DFT results

PBEsol predicts that a film, in (001) orientation, of Ta3Mo4 (film thickness ~11 Å, {100}-oriented with respect to the parent cubic axes) has an a-axis length of 3.179 Å, an average nearest-neighbor distance ⟨d_NN⟩ of 2.717 Å and a thickness d from the bottommost to the topmost atom of 9.385 Å.

HSE06 predicts that the (110) surface of B2 YbIr (film 13.9 angstroms in thickness) has a theoretical energy band gap of 0.00 eV.

r2SCAN+D3(BJ) predicts that SnGeBi4Te8 (space group Cm) has a mean layer spacing of 14.22 Å.

BEEF-vdW gives the (11-20) surface of MgPtO3 (space group R3c, No. 161) (film 10.3 angstroms in thickness) (remark: doubtful: it includes the strain energy of another functional's geometry) a specific surface energy of 1.77 J m-2.

PBEsol gives neutral H_{i} in Li4NpO5 (space group I4/m, No. 87) (pure-element reservoirs, 30-atom supercell) an E_f of 0.42 eV.

PBEsol+D3 gives P substituting for Se (next to 4 Zn) in MgZnSSe (space group Cm) (16.7% P) a theoretical largest gap near E_F of 1.771 eV and a theoretical occupied-unoccupied gap of 0.000 eV.

Experiment gives BaTiO3 (perovskite) a band gap of 3.2 eV (approximate, undoped). HSE06 gives Gd_{Ti} in orthorhombic BaTiO3 (1 out of 8) a theoretical largest gap near E_F of 3.800 eV, a theoretical occupied-unoccupied gap of 0.000 eV, a net μ_spin per cell of 6 μB and a maximum local spin moment of 6.826 μB.

HSE06 gives the (001) surface of PtGeTe (space group P213) (9.4 Å film) an ionization energy of 4.93 eV.

rVV10 predicts that Hf3PtS4Te4 (space group P2/m, No. 10) has a density of states N(E) averaged over approximately E_F ± 0.4 eV of 0.319 states/eV per atom.

HSE06 predicts that the (100) surface of Fe3Pt4Ni2 (space group C2/m, No. 12) (film 7.8 angstroms in thickness) (remark: doubtful: it includes the strain energy of another functional's geometry) has a specific surface energy of 1.87 J m-2.

optB86b-vdW gives WCrB (space group Immm) a theoretical energy band gap of 0.00 eV.

PBEsol+DMFT gives Cr_{Mn} in TaMnIrRh (space group I-4m2, No. 119) (1 out of 8) a largest long-lived d-shell local moment in the paramagnetic state of 3.068 μB and a maximum equal-time d-shell moment of 3.356 μB.